Computed values

When gaseous In(NH2) (name: amidoindium) is calculated with G0W0@ωB97X-D3(BJ)//ωB97X-D3(BJ) (remark: not checked against measurements), the BE of occupied level 2 (levels counted from the highest, degeneracies grouped) is 8.7 eV, the BE of occupied level 3 (levels counted from the highest, degeneracies grouped) is 13.4 eV, the BE of occupied level 4 (levels counted from the highest, degeneracies grouped) is 15.3 eV, the BE of occupied level 5 (levels counted from the highest, degeneracies grouped) is 23.8 eV, the BE of occupied level 6 (levels counted from the highest, degeneracies grouped) is 24.2 eV and the BE of occupied level 7 (levels counted from the highest, degeneracies grouped) is 25.3 eV.